Simulation summary

HSE06 run on hexagonal La2O3, vanadium atom occupying a La lattice site, in its lowest form at each charge (remark: not checked against measurements) finished: V_rel (q = 0) = -3.2 Å^3
PBEsol + defect scattering theory run on TiSi2 in Fddd, off-center H on Si's site, with a the shortest axis and c the longest (remark: not checked against measurements) finished: direction-averaged residual resistivity per atomic percent in the dilute limit = 27.0 μΩ cm per at.%